Simulation summary

compound, case, theory, remark, vertical level above valence band of 4H-SiC (charge -1 to -2) [eV], relaxation energy after the vertical transition (charge -1 to -2) [eV], mass-weighted displacement ΔQ between the charge states (-1/-2) [amu^½ Å]
oxygen interstitial (O_i) in the vicinity of the SiO₂–4H-SiC(112̄0) interface, "d = 0.4 Å into a-SiO₂ (interface 2), coordination 1 C + 2 Si for charge 0 and 2 Si for charge -2", HSE, one site in one model; its rebonding leaves an atom further out short of a bond; its depth differs with its charge; this method missed its lab check, 2.49, 0.54, 2.4